First-principles data

## NaSbSe$_{2}$ in R$\bar{3}$m, No. 166, (10$\bar{1}$7) face
r²SCAN+rVV10 results
surface energy per unit area: 0.40 J m-2

## Ca$_{2}$Al$_{3}$Ge in Cm, No. 8, (001) face
r²SCAN results
surface energy per unit area: 0.75 J m-2

## ordered Ag$_{2}$Mg$_{0.875}$Hg$_{0.125}$GeO$_{4}$ in I$\bar{4}$, No. 82, (100) face
r²SCAN results
remark: perhaps lowered by a distortion
surface energy per unit area: 1.03 J m-2

## Sc$_{10}$Ga$_{3}$Sb$_{3}$ in P$\bar{6}$2m, No. 189, (10$\bar{1}$2) face
r²SCAN+rVV10 results
surface energy per unit area: 1.35 J m-2

## α-BaCaAlF$_{7}$, (111) face
r²SCAN results
surface energy per unit area: 0.47 J m-2

## LiTi$_{3}$Rh$_{4}$ in R$\bar{3}$m, No. 166, (01$\bar{1}$8) face
r²SCAN results
surface energy per unit area: 1.94 J m-2

## Sc$_{4}$O in Cmce, No. 64, (221) face
r²SCAN results
surface energy per unit area: 1.24 J m-2

## Hg3CdTe4 in I-42m, (102) surface
r²SCAN+rVV10 results
surface energy per unit area: 0.29 J m-2